Computed values

An O atom (in Cl2MoO; bonded to Mo) of the adsorbed product of the step MoO2Cl2 → MoOCl2* + O* on bare Cu(111) surface (adsorbed at an areal density of 1.14/nm²) was studied in r²SCAN ΔSCF on r²SCAN+rVV10 geometries (remark: its lab check passed, but had no case like this; not fully relaxed in its magnetic state; the product may have lower forms), where its core-level O 1s binding energy (from the Fermi level, calibrated to one measured line) equals 530.38 eV.
Si_Hf point defect close to the interface of amorphous HfO2 on amorphous InGaZn4O7 (2.5 Å from interface 1 in a-HfO2, coordinated by 7 O) was studied in TASK (remark: one site in one model; includes a wider rearrangement of the stack; involves a charge at which the stack's own anions bond to each other; not converged with the cell's size; the same calculation in HSE06 missed its lab check), where its effective correlation energy U (charge +1) equals -0.10 eV.